{"formula": "amorphous InGaZnO4 (cooled at 270 K/ps)", "case": "In atom (neighbours O at 2.04, 2.06, 2.10, 2.25 and 2.41 Å; nearest metal Ga at 3.29 Å), defect-free, quenched sample 6", "xc": "r2SCAN ΔSCF", "remark": "not checked against measurements; a learned potential made the glass", "In 3d core-level shift (CLS) from the mean In binding energy in the pristine film [eV]": 0.00}